First-principles data

Crystal  Space group  Method  Remark  Enthalpy of mixing ΔH_mix from the P3̄m1 end members Sc₂Ge₂Se₅ and Sc₂Ge₂S₅ [meV/atom]
Sc₂Ge₂Se₂S₃  P3m1  PET-OMat-S (machine-learned potential)  doubtful: it includes the strain energy of another functional's geometry  11.34